Relaxed structures from a DFT study of the gas-phase ligand exchange HfH2Cl2 + SiH4 → HfH3Cl + SiH3Cl

They can include metastable forms and fragments. Learned potentials proposed many of the starting structures.

The products' complex (2 Cl, 6 H, 1 Hf and 1 Si atoms, singlet), relaxed in ωB97X-D3(BJ):
10
pbc="F F F"
Hf 0.573 0.638 1.001
Cl 2.786 0.281 1.629
Cl -1.63 1.033 -0.496
H -0.363 -0.511 2.092
H 0.186 2.367 1.538
Si -0.606 -0.694 -1.191
H -1.789 -1.589 -1.315
H 0.861 0.435 -0.859
H 0.035 -0.701 -2.521
H -0.053 -1.258 0.122
